Simulation summary

formula & method & interface energy [J m⁻²] \\
\hline
6H-SiC(0001) with a nitinol overlayer & r2SCAN meta-GGA & 1.11 \\
c-BN(110) with a Ni$_3$Sb overlayer & r2SCAN meta-GGA & 3.37 \\
cadmium selenide (0001) with a ScNi overlayer & r2SCAN meta-GGA & -1.02 \\
silicon(001) with a palladium monosilicide overlayer, with Ge segregated at the interface & r2SCAN meta-GGA & 1.02 \\